* TiN(111) covered by a complete O layer continuing the N sublattice, with H on one third of the O atoms, reaction C6H11O* + H* → C6H12O at a full inhibitor layer of 3-hexyne (bound by hexyne + H* → C6H11*; 3.1 per nm²), 1.62 nm² cell: r2SCAN+rVV10 H–O separation at the saddle point for the bond that forms 1.16 angstrom, dTS(O–H) of the bond cleaved in the reaction 1.31 angstrom, smallest of the 3 scissile oxygen–titanium bond distances at the transition state 2.26 angstrom, longest oxygen–titanium distance in the transition state among the 3 such bonds broken in the reaction 2.92 angstrom, lower bound on the imaginary frequency of the transition state 933 1/cm, zero-point energy change from the reactant state to the transition state -0.12 eV
* amorphous Ta2O5 with 4.7 OH per nm², reaction C2H5O* + H2O → EtOH + OH* at a full inhibitor layer of ethanol (bound by EtOH + OH* → C2H5O* + H2O; 4.7 per nm²), 1.27 nm² cell: r2SCAN+rVV10 (remark: one patch of a glass that a learned potential made; the slab has a lower form) H–O separation at the saddle point for the bond that forms 1.18 angstrom, O–Ta separation at the saddle point for the bond that forms 2.16 angstrom, dTS(O–H) of the bond cleaved in the reaction 1.24 angstrom, dTS(O–Ta) of the bond cleaved in the reaction 2.09 angstrom, lower bound on the imaginary frequency of the transition state 897 1/cm, ZPE correction to the transition-state energy, relative to the separated reactants -0.01 eV
* Cu2O(100) with 5.6 bridging OH per nm² (a model of copper's native oxide), carrying the product of O-H* + Ru(dmpd)2 → O-Ru(dmpd)* + Hdmpd, reaction Ru(dmpd)* + H2 → RuH(dmpd)* + H* (with that H on an atom that held the fragment), 1.43 nm² cell: r2SCAN+rVV10 (remark: an unconfirmed saddle; the precursor's own reaction is doubtful; the reference surface relaxed to a lower form) H–O separation at the saddle point for the bond that forms 1.93 angstrom, Ru–H separation at the saddle point for the bond that forms 1.89 angstrom, interatomic H–H distance at the TS for a bond that breaks 0.81 angstrom, lower bound on the imaginary frequency of the transition state 53 1/cm
* amorphous Al2O3 with 7.2 OH per nm² after the reaction O-H* + Ru(EtCp)(NC4H4) → O-Ru(EtCp)* + pyrrole, reaction Ru(EtCp)* + H2 → RuH(EtCp)* + H* (with that H on an atom that held the fragment), 1.11 nm² cell: r2SCAN+rVV10 (remark: one patch of a glass that a learned potential made; the precursor's own reaction is doubtful; the reference surface relaxed to a lower form; the slab has a lower form) H–O separation at the saddle point for the bond that forms 1.28 angstrom, Ru–H separation at the saddle point for the bond that forms 1.73 angstrom, interatomic H–H distance at the TS for a bond that breaks 1.02 angstrom, lower bound on the imaginary frequency of the transition state 640 1/cm, ZPE correction to the transition-state energy, relative to the separated reactants 0.09 eV